Co2SbTe3 (Pm) | DFT (r2SCAN) | energy of formation: -0.17 eV/atom
Au4Br3Cl (Cmm2) | r2SCAN+rVV10 | energy of formation: -0.15 eV/atom
Sn4Ag4Sr3 (Immm) | DFT (r2SCAN) | energy of formation: -0.46 eV/atom
CaZrO3 (Pbam) | DFT (r2SCAN) | energy of formation: -3.57 eV/atom; vs observed: CaZrO3 (Pnma): formation enthalpy -1766.9 kJ/mol (298 K)
Ti3Ru4Ge (Pmmm) | DFT (r2SCAN) | energy of formation: -0.76 eV/atom
AgNaCl2 (R-3m) | DFT (r2SCAN) | energy of formation: -1.36 eV/atom
NiCoLa2Si4 (Amm2) | DFT (r2SCAN) | energy of formation: -0.76 eV/atom
La3RhPd (P21/c) | DFT (r2SCAN) | energy of formation: -0.68 eV/atom
Os2EuTlO8 (C2/c) | DFT (r2SCAN) | energy of formation: -1.57 eV/atom
LiB2AsO6 (R-3) | DFT (r2SCAN) | energy of formation: -2.10 eV/atom
DyCuTe2O6Cl (P2_1/c) | DFT (r2SCAN) | energy of formation: -1.74 eV/atom
RhSc2Ge2 (P4/mbm) | DFT (r2SCAN) | energy of formation: -0.98 eV/atom